DFT results

Task: estimate the r2SCAN result for CeIr [Cmcm, No. 63].
Answer: lowest principal resistivity ρ_min at room temperature (phonon scattering only) 14.65 μΩ-cm

Q: What does PBEsol give for CaRh2Si2 [I4/mmm, No. 139]?
A: The lowest principal resistivity ρ_min at room temperature (phonon scattering only) is 7.84 μΩ-cm, the ρ_max/ρ_min over crystal directions is 1.71, the ρ_ph(77 K) from Ziman's resistivity formula is 1.13 μΩ-cm, the relative temperature coefficient of the electron-phonon resistivity, d(ln ρ)/dT, at room temperature is 0.40 % per K, the Drude relaxation time at room temperature is 21.9 fs and the unscreened plasma energy ħω_p calculated with the PBEsol functional is 4.54 eV.